Computed values

| Formula | Symmetry | Method | Conduction-band density-of-states effective mass [m0] | 300 K effective density of conduction-band states N$_{C}$ [cm^-3] | CB1–CB2 separation [eV] | Hole effective mass m$_{h}$* [m0] | Valence band DOS mass [m0] | 300 K effective density of valence-band states N$_{V}$ [cm^-3] |
|---|---|---|---|---|---|---|---|---|
| tetragonal ZnMg$_{2}$AsN | P4/mmm, tetragonal | r²SCAN | 0.17 | 1.7e+18 | 3.24 | 0.34 | 1.5 | 4.7e+19 |
| monoclinic barium zirconium oxide (BaZr$_{2}$O$_{5}$) | C2/m, monoclinic | r²SCAN | 1.3 | 3.9e+19 | 0.23 | 4.9 | 5.7 | 3.4e+20 |